Simulation summary

Na on Ca's site next to Na on Ca's site in CaF2 [Fm-3m] (in its lowest form at each charge) was studied in r2SCAN meta-GGA (remark: the spin is unsure; not checked against measurements), where its defect relaxation volume for q = 0 equals 3.6 Å3. a stack of two WSSe monolayers with opposing dipoles (Se-W-S/S-W-Se) in the AbA BcB arrangement (at +2% biaxial strain, sites lettered from the bottom, anions in capitals) was studied in optB86b-vdW (remark: not checked against measurements), where its potential step (top vacuum minus bottom vacuum) equals -74.1 mV, its ω_shear (rigid layers) equals 16.4 cm⁻¹, its rigid-layer breathing mode frequency equals 27.8 cm⁻¹, its EVB(K) − E_(VB−1)(K) equals 79 meV and its V_top − V_bottom (mean electrostatic potential at each layer's atoms) equals -73.6 mV. Fe on Ga's site next to In on Ga's site in wurtzite GaN [P63mc] (charge +1, spin 2, about Cs symmetry, nucleus: Fe with 4 N at 1.89 to 1.94 Å, part of the defect and with the most spin) was studied in HSE06 hybrid DFT (remark: transition-metal guests' couplings missed their lab check; the orbital term is left out, and may be large), where its ⁵⁷Fe Fermi contact coupling equals -14.3 MHz and its anisotropic ⁵⁷Fe hyperfine coupling constant b (A∥ = a + 2b) equals 0.81 MHz. Within HSE06 hybrid DFT, interstitial O near the interface of orthorhombic Hf0.5Zr0.5O2(100) on amorphous Al2O3 (0.6 Å into the orthorhombic Hf0.5Zr0.5O2 from interface 1, bonded to 1 Al + 1 Hf + 1 O + 1 Zr at charge +2, bonded to 1 Al + 1 Hf + 1 Zr at charge -2) (remark: one site in one model; this method missed its lab check) is found to have a Fermi contact coupling of 17O at the atom carrying the most spin, charge state +1 of -53.3 MHz. Within HSE06 ΔSCF on r²SCAN geometries, an O-on-N substitution next to an Al-on-B substitution in hexagonal boron nitride (at the measured lattice, charge -1, atom: B with 2 N at 1.42 to 1.44 Å and 1 O at 1.43 Å, 1.4 Å from the defect) (remark: such values missed their lab check, which had only other elements) is found to have a B 1s XPS chemical shift relative to the defect-free host of 0.57 eV. the reaction TiCpCl3* → TiCpCl2* + Cl* on Si/Ti-terminated Ti5Si3(0001) was studied in harmonic transition-state theory on optB88-vdW//rev-vdW-DF2 (remark: the same calculation in rev-vdW-DF2 missed its lab check on barriers; the program warned about an electronic state; an adsorbate's ring lies on the surface, and has nearly left its metal; the path may rise further; it probably has a faster way to split; only an estimate, as no saddle converged), where its 300 °C reverse rate constant per site at unit coverages, log10(k/s⁻¹) equals -9.1. Within transition-state theory with Eckart tunneling on ωB97M-V//ωB97X-D3(BJ), the metathesis reaction In(CH₃)₃ + TiCl₄ → In(CH₃)₂Cl + Ti(CH₃)Cl₃ in the gas phase (remark: not checked against measurements; part of the path wasn't followed, so the barrier may be higher; overstated, as the saddle lies below the reactants) is found to have a log₁₀[k∞(100 °C)/(cm³ molec⁻¹ s⁻¹)] of -16.2, a log₁₀[k∞(200 °C)/(cm³ molec⁻¹ s⁻¹)] of -16.0, a log₁₀[k∞(300 °C)/(cm³ molec⁻¹ s⁻¹)] of -15.9 and a log₁₀[k∞(400 °C)/(cm³ molec⁻¹ s⁻¹)] of -15.7. Fe diffusion via vacancies in Ru₂Al₃ [I4/mmm, no. 139] (on Al's site, paired with a vacancy of Al) was studied in optB86b-vdW on r²SCAN geometries (remark: not checked against measurements), where its Eb(solute–vacancy), with Eb > 0 for attraction equals 0.14 eV. Within r²SCAN on HSE06 geometries, Se on Si's site next to interstitial H in diamond cubic Si [Fd-3m] (charge 0, spin 1/2, about C3v symmetry, nucleus: Si with 4 Si at 2.36 Å, 5.86 Å from the atom with the most spin, mean of 6 alike) (remark: the cell is far too small for this state) is found to have a net spin within the atom's Voronoi cell of 0.009 electrons. an O vacancy with added 2 H near the interface of amorphous Al2O3 on β-Ga2O3(-201) (0.7 Å into the amorphous Al2O3 from interface 2) was studied in r2SCAN meta-GGA (remark: one site in one model; shallow levels aren't counted; the passivant doesn't stay bonded at the defect; its depth differs with its charge), where its ground-state charge q at the p-type limit (EF = VBM) of β-Ga₂O₃ equals 4 e and its equilibrium charge state for EF at EC of β-Ga₂O₃ equals 2 e. Within r²SCAN+rVV10, (Zn, La) co-substituted perovskite BaTiO₃ (1 Zn on Ti sites and 2 La on Ba sites per 8 formula units) (lowest arrangement found, stress-free, space group Cm) (remark: not checked against measurements) is found to have an average Zn–ligand bond length of 2.097 angstrom, a shortest Zn bond length of 2.079 angstrom, a Zn effective coordination number of 6, a maximum atomic displacement of Zn relative to its ideal position of 0.09 angstrom and a maximum atomic displacement of O relative to its ideal position of 0.16 angstrom. An F atom (in BF2; bonded to B, and to Hf of the surface) of reacted BF3 (split into BF2 (on Hf and O) and F (on Hf)) on clean m-HfO₂(001) (coverage 0.95 per nm²) was studied in r²SCAN ΔSCF on r²SCAN+rVV10 geometries (remark: its lab check passed, but had no case like this; the surface is metastable, as it has a lower form; other products may be lower), where its BE(F 1s) relative to E_vac of the surface prior to adsorption (single-line experimental calibration) equals 692.04 eV.